Calculated properties

HSE06 on r2SCAN geometries predicts that a Zn atom (bonded to 4 O; 3.47 Å from the defect) at an O vacancy (charge 0; the missing O was bonded to 1 In and 3 Zn; nearest metals Zn at 1.7 Å, Zn at 1.7 Å, Zn at 1.7 Å, In at 2.5 Å and In at 3.4 Å) in amorphous InZnO_x (In/Zn = 1/5) (remark: such values missed their lab check; a learned potential made the glass) has a ⁶⁷Zn C_Q of -20.9 MHz.

LAK on r2SCAN geometries gives a Zn atom (bonded to 4 O at 1.90 to 2.00 Å) in amorphous GaZnO_x (Ga/Zn = 1/2) (defect-free, quenched sample 7) (remark: such values missed their lab check; a learned potential made the glass) a ⁶⁷Zn C_Q of 14.9 MHz.

LAK on r2SCAN geometries predicts that a Zn atom (bonded to 4 O at 1.93 to 2.00 Å) in amorphous GaZnO_x (Ga/Zn = 1/5) (defect-free, quenched sample 7) (remark: such values missed their lab check; a learned potential made the glass) has a ⁶⁷Zn C_Q of 21.5 MHz.

LAK on r2SCAN geometries predicts that a Zn atom (bonded to 4 O; 2.75 Å from the defect) (the higher in coupling of 2 such) at interstitial H (charge -1; as a hydroxyl; nearest metals Zn at 2.4 Å, Zn at 2.4 Å, Zn at 2.7 Å, Zn at 2.8 Å and Zn at 2.9 Å) in amorphous InZnO_x (In/Zn = 1/3) (remark: such values missed their lab check; a learned potential made the glass; it may ionize in a larger cell; metals trap two of the electrons, and in HSE06 such forms are almost never as stable as charge +1; includes a lasting rearrangement of the glass) has a ⁶⁷Zn C_Q of 30.5 MHz.